DFT results

Task: estimate the r2SCAN result for ordered Ga₀.₅Al₀.₅P (P3m1, trigonal) (P3m1 ordering, 50% unlike pairs).
Answer: ΔE relative to the P3m1 ordered structure (38% unlike pairs) 0.533 meV atom⁻¹

Q: What does PBE+D3 give for ordered Mg₀.₅Zn₀.₅Se (P3m1, trigonal) (P3m1 ordering, 50% unlike pairs) (remark: doubtful: it includes the strain energy of another functional's geometry)?
A: The ΔE relative to the P3m1 ordered structure (38% unlike pairs) is 1.900 meV atom⁻¹.

Task: estimate the PBE result for ordered Mg₀.₅Zn₀.₅O (P3m1, trigonal) (P3m1 ordering, 25% unlike pairs).
Answer: ΔE relative to the P3m1 ordered structure (38% unlike pairs) 1.734 meV atom⁻¹